Simulation summary

Compound, Case, Functional, Energy relative to the unstrained structure [meV/atom], avg. in-plane stress (+ = tension) [GPa]
ferroelectric LiTaO3, "+3.6% biaxial strain parallel to (0001), zero out-of-plane strain", PET-OMat-S (machine-learned potential), 19.62, 7.137